According to r2SCAN+rVV10, monoclinic RbPaOBr₄ [#12] has a hole density of states mass of 1.9 m_e, an effective density of valence states at 300 K of 6.7e+19 per cm³ and a distance to the next valence band of 0.05 eV.

At the r2SCAN+rVV10 level, rhombohedral BaSrNiZn [#160] shows a quadrupole coupling size (Sr) of 5.90 MHz, a highest NQR line (Sr) of 0.983 MHz, a field gradient Vzz (Ni) of 3.23 ×10²¹ V/m², a field gradient's asymmetry (Ni) of 0.00, a quadrupole coupling size (Ni) of 12.6 MHz and a highest NQR line (Ni) of 6.32 MHz.

According to r2SCAN, tetragonal PdZnAl [#107] has a states at the Fermi level of 0.27 per eV per atom.

At the r2SCAN level, ZrTaMn2 [P4/mmm] shows a resistivity times mean free path along worst axis of 10.0 ×10⁻¹⁶ Ω m² and a spin polarisation of current of -15 %.

At the r2SCAN shifted to the HSE06 gap level, Na5TlSn3 [P21/c] shows a calculated onset above band gap of 0.25 eV, an onset of direct absorption at 10 per μm of 1.11 eV, a direct absorption at 589 nm of 68 per μm and an efficiency of an ideal solar cell 0.5 μm thick by direct absorption of 11.8 %.

According to r2SCAN+U+rVV10, NiSiF6·6H2O [R-3] has a field gradient Vzz (Ni) of -0.035 ×10²¹ V/m², a field gradient's asymmetry (Ni) of 0.00, a quadrupole coupling size (Ni) of 0.137 MHz, a highest NQR line (Ni) of 0.068 MHz, a field gradient Vzz (Si) of 0.035 ×10²¹ V/m² and a field gradient's asymmetry (Si) of 0.00.

According to r2SCAN, Hf2Zn2In [Cmmm] has an elastic constant (C11) of 197 GPa, an elastic constant (C12) of 70.1 GPa, an elastic constant (C13) of 91.7 GPa, an elastic constant (C22) of 206 GPa, an elastic constant (C23) of 77.2 GPa and an elastic constant (C33) of 177 GPa.

According to r2SCAN+rVV10, orthorhombic PbCdOF₂ [#63] has an electron mass within layers of 0.44 m_e, an electron density of states mass of 0.40 m_e, an effective density of conduction states at 300 K of 6.5e+18 per cm³, a distance to the next conduction band of 1.72 eV, a hole mass of 1.8 m_e and a hole mass within layers of 3.1 m_e.